hexagonal Sc₃GeN₂ [P6₃/mmc], nickel at an interstitial site by r2SCAN meta-GGA -> binding energy of one added Ni atom -0.37 eV, volume that one added Ni atom takes up 8.3 Å³, change of the cell's net moment with one Ni atom added 0.00 μB
orthorhombic EuLu₂O₄ [Pnma] by HSE06 hybrid DFT -> calculated band gap 2.06 eV
tetragonal NiPdGe [P4/nmm], (001) surface plane by r2SCAN meta-GGA (remark: on (001), C next to Pd, O to Ge and Pd) -> barrier to splitting adsorbed CO2 in r2SCAN 1.83 eV, barrier to splitting gaseous CO2 in r2SCAN 1.67 eV, energy of CO2's fragments side by side in r2SCAN 1.32 eV, transition-state energy for splitting CO2 in r2SCAN 1.67 eV
trisodium oxybromide antiperovskite by r2SCAN meta-GGA -> electronic permittivity by r2SCAN 2.92
hexagonal Mn₄FeGe₃ [P6̄c2] by r2SCAN meta-GGA -> density 7.39 g/cm³, energy above competing phases 13 meV/atom, cohesive energy 3.82 eV/atom, states at Fermi level 0.34 per eV per atom
trigonal K₁₆Na₁₆SiO₃(TeO₃)₁₅ [P3] by HSE06 hybrid DFT -> calculated band gap 4.71 eV
Y3BiSe2 [P-3m1] by r2SCAN meta-GGA -> formation energy -1.69 eV/atom
tetragonal Fe₂Pt [I4₁/amd], neon at an interstitial site by r2SCAN meta-GGA -> binding energy of one added Ne atom -4.37 eV, volume that one added Ne atom takes up 13.9 Å³, change of the cell's net moment with one Ne atom added -0.25 μB
kesterite copper zinc tin selenide [I4̄], (110) surface plane by r2SCAN+rVV10 -> surface energy 0.61 J/m2
beta-Ga2Se3 [Cc] by HSE06 hybrid DFT -> calculated band gap 2.11 eV [observed: band gap = 2.04 eV (β, 77 K, indirect, electroabsorption)]
monoclinic InGa₂AlO₆ [C2/c] by HSE06 hybrid DFT -> calculated band gap 3.82 eV
monoclinic Cu₂HgSiTe₂Se₂ [C2], (100) surface plane by HSE06, as a correction to r2SCAN+rVV10 -> ionisation energy by HSE06 4.93 eV, electron affinity by HSE06 at the most stable face 4.09 eV
rhombohedral RbGdO₂ [R3̄m] by r2SCAN meta-GGA -> density 6.44 g/cm³, energy above competing phases -113 meV/atom, cohesive energy 5.48 eV/atom
tetragonal Ni₄Al [I4/m] by r2SCAN+rVV10 -> magnetic moment 0.30 μB/atom
SmNb2N4 [Cmcm], (131) surface by r2SCAN meta-GGA -> surface energy 1.37 J/m2
chalcopyrite copper indium selenide [I4̄2d] by r2SCAN+rVV10 -> share of the equilibrium shape on {001} 0.1 %
tetragonal Y₄UPd₁₅ [P4/mmm] by r2SCAN meta-GGA (remark: the magnetic order is undecided) -> largest atomic moment 1.84 μB, magnetisation 0.07 T, size of the spin polarisation at Fermi level 25 %
rhombohedral CoTi₁₅S₃₂ [R3m] by r2SCAN meta-GGA -> magnetic moment 0.00 μB/atom
rock-salt lead monotelluride by r2SCAN+rVV10 -> magnetic moment 0.00 μB/atom
monoclinic Ge₁₁SiN₁₆ [Pm], (102̄) surface plane by r2SCAN meta-GGA (remark: may be polar) -> surface energy 1.72 J/m2
monoclinic Sn₄TeS₃ [Pm] by HSE06 hybrid DFT -> calculated band gap 0.73 eV
orthorhombic BaTa₆O₁₆ [Amm2] by HSE06 hybrid DFT -> calculated band gap 3.77 eV
half-Heusler TiRhSb [F4̄3m] by r2SCAN meta-GGA -> bulk modulus 155 GPa
orthorhombic Li₂MgSnS₄ [Pmn2₁], (230) surface plane by r2SCAN meta-GGA -> surface energy 0.37 J/m2
Ni3ZnN [Pm-3m] by r2SCAN meta-GGA -> volume 10.3 Å³/atom
monoclinic dysprosium orthotantalate [C2/c] by HSE06 hybrid DFT (remark: 4f levels left out) -> calculated band gap 5.74 eV
Ba2V3O9 [Cc] by r2SCAN+U -> density 4.72 g/cm³, energy above competing phases -6 meV/atom
rhombohedral CdZnO₂ [R3̄m] by r2SCAN meta-GGA -> formation energy -1.35 eV/atom
tetragonal RaPd₂P₄ [I4/mmm] by r2SCAN meta-GGA -> shear modulus 29 GPa, Young's modulus 78 GPa
La2Pd5Cu5 [Pmmm], (110) surface by r2SCAN meta-GGA -> surface energy 1.51 J/m2
monoclinic beryllium diphosphide [C2/c], (111̄) surface plane by the study of adsorption in HSE06 (starting from r2SCAN's structures) -> adsorption energy of O by HSE06 -0.24 eV, adsorption energy of S by HSE06 -0.02 eV, adsorption energy of O less that of S by HSE06 -0.22 eV
Bi2O2Te [I4/mmm] by DFT (PBEsol) -> shear modulus 38 GPa, Young's modulus 99 GPa